DFT results

gaseous SnOF2⁺, doublet, cation of: difluorooxotin
functional: ωB97X-D3(BJ)
ZPE: 0.161 eV

gaseous Hf(NMe2)3(OEt), name: tris(dimethylamido)(ethoxo)hafnium
functional: ωB97X-D3(BJ)
ZPE: 8.582 eV

gaseous InH2(tBu)⁻, doublet, anion of: (tert-butyl)dihydridoindium
functional: ωB97X-D3(BJ)
ZPE: 3.544 eV

gaseous In(OEt)3, name: triethoxoindium
functional: ωB97X-D3(BJ)
ZPE: 5.745 eV

gaseous InBr3(py), name: tribromo(pyridine)indium
functional: ωB97X-D3(BJ)
ZPE: 2.567 eV

gaseous Co(CO)3(NO), name: tricarbonyl(nitrosyl)cobalt
functional: ωB97X-D3(BJ)
ZPE: 0.869 eV

gaseous SiClI3⁺, doublet, rearranged, cation of: chlorotriiodosilane
functional: ωB97X-D3(BJ)
ZPE: 0.139 eV
lowest vibrational frequency in the harmonic approximation: 62 cm^-1
highest harmonic vibrational frequency: 651 cm^-1

gaseous InF2I, name: difluoroiodoindium
functional: ωB97X-D3(BJ)
ZPE: 0.113 eV

gaseous VCp⁻, sextet, anion of: (cyclopentadienyl)vanadium
functional: ωB97X-D3(BJ)
remark: a ground state's spin is unsure
ZPE: 2.217 eV

gaseous CaI, name: calcium monoiodide
functional: ωB97X-D3(BJ)
ZPE: 0.017 eV
harmonic frequency: 280 cm^-1

gaseous TaMeCl2⁻, doublet, anion of: dichloro(methyl)tantalum
functional: ωB97X-D3(BJ)
remark: a ground state's spin is unsure
ZPE: 0.977 eV
lowest vibrational frequency in the harmonic approximation: 64 cm^-1
highest harmonic vibrational frequency: 3089 cm^-1

gaseous PCl2(NCO)⁻, doublet, anion of: dichloro(isocyanato)phosphine
functional: ωB97X-D3(BJ)
ZPE: 0.422 eV
lowest vibrational frequency in the harmonic approximation: 50 cm^-1
highest harmonic vibrational frequency: 2337 cm^-1

gaseous BHF⁻, singlet, anion of: fluorohydridoboron
functional: ωB97X-D3(BJ)
ZPE: 0.251 eV

gaseous MoO(NH2)2⁺, doublet, cation of: diamidooxomolybdenum
functional: ωB97X-D3(BJ)
ZPE: 1.503 eV
lowest vibrational frequency in the harmonic approximation: 70 cm^-1
highest harmonic vibrational frequency: 3594 cm^-1

gaseous SiH(NCO)⁺, doublet, cation of: hydrido(isocyanato)silicon
functional: ωB97X-D3(BJ)
ZPE: 0.562 eV
lowest vibrational frequency in the harmonic approximation: 115 cm^-1
highest harmonic vibrational frequency: 2412 cm^-1

gaseous OsF5⁻, quintet, anion of: osmium pentafluoride
functional: ωB97X-D3(BJ)
ZPE: 0.267 eV
lowest vibrational frequency in the harmonic approximation: 136 cm^-1
highest harmonic vibrational frequency: 648 cm^-1

gaseous RuO2Br2⁺, doublet, cation of: dibromodioxoruthenium
functional: ωB97X-D3(BJ)
ZPE: 0.240 eV
lowest vibrational frequency in the harmonic approximation: 102 cm^-1
highest harmonic vibrational frequency: 1097 cm^-1

gaseous AlEt⁺, doublet, cation of: ethylaluminium
functional: ωB97X-D3(BJ)
ZPE: 1.733 eV
lowest vibrational frequency in the harmonic approximation: 175 cm^-1
highest harmonic vibrational frequency: 3160 cm^-1

gaseous B(NH2)3, name: triaminoborane
functional: ωB97X-D3(BJ)
ZPE: 2.250 eV

gaseous InH2(NEtMe)⁻, doublet, anion of: (ethylmethylamido)dihydridoindium
functional: ωB97X-D3(BJ)
ZPE: 3.257 eV

gaseous MeOH⁺, doublet, cation of: methanol
functional: ωB97X-D3(BJ)
ZPE: 1.291 eV
lowest vibrational frequency in the harmonic approximation: 292 cm^-1
highest harmonic vibrational frequency: 3592 cm^-1

gaseous c-C4H2F6, name: 1,1,2,2,3,3-hexafluorocyclobutane
functional: ωB97X-D3(BJ)
ZPE: 1.743 eV

gaseous IrO2H2⁺, singlet, cation of: dihydridodioxoiridium
functional: ωB97X-D3(BJ)
ZPE: 0.609 eV
lowest vibrational frequency in the harmonic approximation: 255 cm^-1
highest harmonic vibrational frequency: 2367 cm^-1

gaseous GeBr2⁺, doublet, cation of: dibromogermylene
functional: ωB97X-D3(BJ)
ZPE: 0.048 eV

gaseous HfCp2(NH2)⁺, singlet, cation of: amidobis(cyclopentadienyl)hafnium
functional: ωB97X-D3(BJ)
ZPE: 5.359 eV

gaseous AlH(NMe3)⁻, doublet, in loosely held pieces, anion of: hydrido(trimethylamine)aluminium
functional: ωB97X-D3(BJ)
remark: more diffuse functions might bind the anion more; the ion is at best metastable
ZPE: 3.419 eV

gaseous AlCl2(NC4H8), name: dichloro(pyrrolidino)aluminium
functional: ωB97X-D3(BJ)
ZPE: 3.380 eV

gaseous SnMe(CF3)⁺, doublet, cation of: methyl(trifluoromethyl)tin
functional: ωB97X-D3(BJ)
ZPE: 1.325 eV

gaseous SbF4, name: antimony tetrafluoride
functional: ωB97X-D3(BJ)
ZPE: 0.212 eV
lowest vibrational frequency in the harmonic approximation: 103 cm^-1
highest harmonic vibrational frequency: 692 cm^-1

gaseous GaH(OH2), name: aquahydridogallium
functional: ωB97X-D3(BJ)
ZPE: 0.779 eV
lowest vibrational frequency in the harmonic approximation: 176 cm^-1
highest harmonic vibrational frequency: 3946 cm^-1

gaseous Ru(N2), name: (dinitrogen)ruthenium
functional: ωB97X-D3(BJ)
ZPE: 0.210 eV

gaseous IrH2F⁻, doublet, anion of: fluorodihydridoiridium
functional: ωB97X-D3(BJ)
ZPE: 0.385 eV